First-principles data

With r²SCAN+U ΔSCF, scaled to measurement, we obtain for ThY₂SiON₄ (Cmc2₁, #36) an estimated energy of the first Ce³⁺ 4f–5d absorption band of 1.71 eV.